Task: estimate the G0W0@ωB97X-D3(BJ)//ωB97X-D3(BJ) result for gaseous MoO2(NH2)2 (name: diamidodioxomolybdenum) (remark: not checked against measurements).
Answer: binding energy of occupied level 7 (counted from the highest, with levels of like energy grouped) 13.7 eV, binding energy of occupied level 8 (counted from the highest, with levels of like energy grouped) 13.7 eV, binding energy of occupied level 9 (counted from the highest, with levels of like energy grouped) 14.9 eV, binding energy of occupied level 10 (counted from the highest, with levels of like energy grouped) 17.3 eV, binding energy of occupied level 11 (counted from the highest, with levels of like energy grouped) 26.7 eV and binding energy of occupied level 12 (counted from the highest, with levels of like energy grouped) 27.8 eV

Q: What does r2SCAN meta-GGA give for an O atom (bonded to 4 In; 3.55 Å from the defect) at an O vacancy (charge 0; the missing O was bonded to 2 In and 2 Zn; nearest metals In at 1.7 Å, In at 2.0 Å, Zn at 2.1 Å, Zn at 2.5 Å and In at 3.6 Å) in amorphous In-Zn oxide (In:Zn = 1:1) (remark: such values missed their lab check; a learned potential made the glass)?
A: The quadrupole coupling C_Q of ¹⁷O is -3.06 MHz and the field-gradient asymmetry η is 0.51.

Task: estimate the rev-vdW-DF2 with HSE06 band edges result for the Bi_C defect in Si2CN4 (Aea2) (Δμi = 0 for all elements, relative to the elemental phases) (remark: not converged with the cell's size; not checked against measurements).
Answer: formation energy with Fermi level in mid gap 3.55 eV and most stable charge with Fermi level in mid gap -1 e

Q: What does r2SCAN meta-GGA give for an O atom (bonded to 1 In and 2 Zn at 1.92 to 2.17 Å) in amorphous In-Zn mixed oxide with a molar In-to-Zn ratio of 2:1 (non-defective cell, melt-quench realization 3) (remark: such values missed their lab check; a learned potential made the glass)?
A: The quadrupole coupling C_Q of ¹⁷O is -1.99 MHz and the field-gradient asymmetry η is 0.69.

Task: estimate the rev-vdW-DF2//r2SCAN+rVV10 result for NF3 adsorbed on hydroxylated β-Ga2O3(010), with 5.8 terminal OH and 5.8 bridging OH per nm² (coverage 0.73 per nm², intact) (remark: not checked against measurements; at best metastable, as a reacted form is lower in r2SCAN+rVV10).
Answer: adsorption energy (negative if bound) -0.23 eV

Task: estimate the r2SCAN meta-GGA result for an O atom (bonded to 2 Ga and 1 Zn; 3.20 Å from the defect) at an O vacancy holding one H (charge +1; as H on metal; the missing O was bonded to 1 In, 2 Ga and 1 Zn; nearest metals Ga at 1.8 Å, Zn at 2.1 Å, Ga at 2.3 Å, In at 2.4 Å and Ga at 3.5 Å) in amorphous phase of In-Ga-Zn-O with 1:4:1 cation stoichiometry (remark: not checked against measurements; a learned potential made the glass; without the cell's charged background, about 0.2 eV higher per unit of positive charge; with the core hole its sign may differ).
Answer: initial-state O 1s binding-energy shift (relative to its element's mean in the defect-free film) -0.43 eV and initial-state O 1s binding-energy shift (relative to the same atom without the defect) 0.09 eV

Task: estimate the r2SCAN+rVV10 result for an unsupported 8-cation-layer slab model of the (10-10) surface of α-Al2O3 (corundum, R-3c) (clean 2×1 slab cell, 1 Y replacing Al per 123 Å² cell, dopants in the surface cation layer, indices w.r.t. the 4.8 × 4.8 × 13.0 Å cell) (remark: not checked against measurements).
Answer: mean change on doping in the bond vectors of cation layer 7 (counted from the face near the dopants) 0.01 Å and mean change on doping in the bond vectors of cation layer 8 (counted from the face near the dopants) 0.00 Å

Q: What does RPBE give for vanadium (V, which isn't a vacancy) on Ti's site next to a vacancy of Ti in rock-salt TiN (Fm-3m) (in the lowest form on its migration path) (remark: not checked against measurements)?
A: The local moment on the solute is 0.9 μB and the change in the total moment from the defect is 0.8 μB.

Task: estimate the ωB97M-V/C-PCM//B3LYP-D4 with no outer waters result for the reaction [V(H2O)6]³⁺ + C6H4O2²⁻ ⇌ [V(C6H4O2)(H2O)4]⁺ + 2 H2O in aqueous solution (ligand, in any protonation state: catecholate) (remark: the same calculation in ωB97M-V/SMD missed its lab check).
Answer: log10 of the binding constant at 25 °C 62.6

Task: estimate the collision-limit rate theory on PW6B95-D3(BJ)//ωB97X-D3(BJ) result for the gas-phase ligand exchange TiH2I2 + AlH3 → TiH3I + AlH2I (remark: not checked against measurements; no saddle was found, and the real rate may be far lower; the pair may be trapped as a complex).
Answer: log10 of an upper bound on the rate constant in cm³ molecule⁻¹ s⁻¹ (100 °C, high-pressure limit) -15.7, log10 of an upper bound on the rate constant in cm³ molecule⁻¹ s⁻¹ (200 °C, high-pressure limit) -14.2, log10 of an upper bound on the rate constant in cm³ molecule⁻¹ s⁻¹ (300 °C, high-pressure limit) -13.2 and log10 of an upper bound on the rate constant in cm³ molecule⁻¹ s⁻¹ (400 °C, high-pressure limit) -12.4

Q: What does optB88-vdW//rev-vdW-DF2 give for the reaction Pt(CH3)3(Cp)* → Pt(CH2)(CH3)2(Cp)* + H* on Si-terminated PtSi(011) (axes b < a < c) precovered with 5.7 I per nm² (cell cross-section 1.58 nm^2) (remark: the same calculation in rev-vdW-DF2 missed its lab check on clean surfaces' barriers; the surface itself rearranges)?
A: The activation barrier from the adsorbed reactant is 2.44 eV.

Q: What does r2SCAN+rVV10 give for Bi cluster with 3 atoms on a free-standing MoS2 single layer containing V_S at one in 16 top S sites (most stable structure located, not reacted with the substrate) (remark: this method missed its lab check; each separated part has a vacancy of its own)?
A: The binding energy per atom against isolated adatoms (positive if bound) is -0.88 eV and the energy to detach one atom as an isolated adatom is -0.67 eV.

Q: What does r2SCAN ΔSCF on HSE06 geometries give for an O atom (bonded to 1 H at 0.98 Å and 2 Al at 1.78 to 1.87 Å; bonded to the added H; 2.4 Å into the amorphous Al2O3 from the interface) at an O vacancy with added 2 H (charge +4; 1.1 Å into the amorphous Al2O3 from the interface) in a stack of amorphous InGa3Zn2O8 with an amorphous Al2O3 overlayer (remark: atoms' shifts narrowly missed their lab check; one small model of the interface; includes a wider rearrangement of the stack; an unsure alignment; atoms move off their sites; the passivant doesn't stay bonded at the defect)?
A: The core-level O 1s binding-energy shift (relative to the mean line inside the amorphous Al2O3 without the defect) is 3.38 eV.

Task: estimate the B3LYP-D4/C-PCM result for the second transition state in the aqueous cleavage of the Si-O bond of Si(C6H5)(OH)2-OSiH3 (a cluster model of a low-k film or a silane's monolayer) by F⁻ (3 further explicit waters, etchant at 1 mol/L, associative path; at this point: Si-O breaks).
Answer: Si-O distance (bond to the leaving group) 2.305 Å and magnitude of the imaginary frequency 176 cm-1

Q: What does PBEsol on r2SCAN geometries give for an added gallium atom in amorphous SiO2 with OH/Si = 1/6 (q = 0, ensemble mean over amorphous models, lowest-energy site in each) (remark: not checked against measurements; the glass is a bond-switching model)?
A: The solution energy (against bulk Ga) is 2.05 eV and the solution energy (against a free Ga atom) is -1.02 eV.

Q: What does r2SCAN+rVV10 give for NHMe2/Ru(10-10) (bare surface) (molecularly adsorbed at 1.09 per nm²)?
A: The shortest bond from adsorbate N to surface Ru is 2.18 Å and the largest change in C-N bond length on adsorption is 0.021 Å.

Q: What does PBEsol on r2SCAN geometries give for vacancy-assisted iridium migration in AlRh (Pm-3m) (Rh-substitutional, in a pair with V_Rh, rich limits at Δμi = 0 or zero vacancy formation energy, whichever is reached first, without other compounds) (remark: the same calculation in r2SCAN missed its lab check; diffusion in real samples may be far faster)?
A: The activation energy of diffusion with equilibrium vacancies (Rh-rich) is 6.11 eV and the activation energy of diffusion with equilibrium vacancies (Al-rich) is 4.17 eV.

Task: estimate the DFT-LDA result for TiO2:Y,Li (rutile, 1 Y_Ti + 1 Li_i in 16 f.u.) (most stable ordering identified (P1), optimized at zero stress, undistorted rutile axes labeled so that a ≤ b) (remark: not checked against measurements; the rutile cell can't hold a distortion that may lower it).
Answer: lattice constant a 4.571 Å, lattice constant b 4.617 Å, lattice constant c 2.952 Å, volume per formula unit 31.15 Å³ and largest deviation of a cell angle from 90° 0.5 degrees

Task: estimate the r2SCAN+rVV10 result for the reaction Hf-O + H2 → Hf-H + H-O of one molecule with one Hf-O bond in amorphous HfAl2O5 (at one 2.11 Å bond picked as typical, with the attacked Hf bonded to 8 O, and the leaving O to 2 Al and 1 Hf at angles of 106° and 113° to the bond) (remark: barely checked against measurements; a learned potential made the glass; other bonds change too; probably about 0.2 eV too low, to judge by coupled cluster on molecules; the search is unsure in glasses with a metal; the attacked bond doesn't fully break).
Answer: transition-state energy (relative to the free gas and the empty glass) 2.40 eV and activation barrier (from the molecule's lowest state beside the bond) 0.97 eV

Task: estimate the r2SCAN+rVV10 result for antipolar orthorhombic (Pbca) ZrO2 with Al on 12.5% of the cation sites and compensating vacancies on 3.12% of the O sites (clamped to the polar phase's (111) plane at +2% biaxial strain, in its own lowest orientation, one quasi-random Zr28Al4O62 cell) (remark: the antipolar phase is strongly distorted).
Answer: effective coordination number of Al 4.3, mean bond length of Al 1.837 Å, effective coordination number of Zr 6.6, mean bond length of Zr 2.149 Å, effective coordination number of O 3.1 and mean bond length of O 2.096 Å

Q: What does HSE06 on r2SCAN geometries give for an O atom (bonded to 2 Ga and 1 Zn; 2.85 Å from the defect) at interstitial H (charge +1; as a hydroxyl; nearest metals Zn at 2.4 Å, Ga at 2.7 Å, Zn at 2.8 Å, Ga at 2.8 Å and Zn at 2.9 Å) in reduced-density amorphous InGaZnO4 (ρ = 5.53 g cm⁻³) (remark: such values missed their lab check; a learned potential made the glass)?
A: The quadrupole coupling C_Q of ¹⁷O is 5.92 MHz.

Task: estimate the ωB97M-V/SMD//B3LYP-D4 result for the intermediate in the aqueous cleavage of the Si-C bond of SiF3-CH2OH (a cluster model of a low-k film, as made or after a plasma) by water (3 further explicit waters, in pure water, associative path; at this point: adduct).
Answer: Si-C Wiberg bond order (bond to the leaving group) 0.74, intrinsic atomic orbital charge on the central Si 1.90 e, intrinsic atomic orbital charge on the leaving C -0.49 e and Si-O Wiberg bond order (new bond) 0.67

Task: estimate the DD-PBE0 on HSE06 geometries result for the H_i–Hf_Al pair in theta-Al2O3 (C2/m) (charge +1, spin 1/2, on the Al site with 6 O at a mean 1.93 Å, about Cs symmetry, nucleus: Hf with 6 O at 2.02 to 2.22 Å and 1 H at 2.48 Å, part of the defect, 2.48 Å from the atom with the most spin) (remark: hardly checked against measurements for such a metal; this charge is never the stable one; the orbital term is left out, and may be large; the isotropic part lacks core polarization).
Answer: isotropic ¹⁷⁷Hf hyperfine coupling a 124 MHz and axial ¹⁷⁷Hf hyperfine coupling b (A∥ = a + 2b) 7.49 MHz

Task: estimate the r2SCAN molecular dynamics result for the recoil ejection of Cu from the surface of (111)-oriented copper with 18.2 × 10¹⁴ hydrogen atoms/cm² added to its bare surface (0 K, 0.66 nm² cell, one trajectory: Cu kicked outward along the normal with 5.688 eV, 9 Cu-Cu and 3 Cu-H bonds to the surface, 0.85 Å below the topmost atom).
Answer: gain in potential energy (at 126.15 fs) 5.05 eV and gain in potential energy (at 167.95 fs) 5.23 eV